DFT results

| Compound | Space group | Method | Mean atomic volume [Å3/atom] |
|---|---|---|---|
| Na$_2$Pd$_3$ | C2/m, no. 12 | HSE | 21 |